Computed values

When ilmenite-type CdO₃Sn is calculated with evGW@r2SCAN, the computed smallest direct gap is 3.145 eV. As measured, it has a band gap of 3.07 eV (ilmenite).

We ran DFT-LDA on monoclinic C₆H₂₀Cl₂N₂O₁₀ in #15 (at a pressure of 6 GPa) and found that its computed smallest direct gap is 6.147 eV.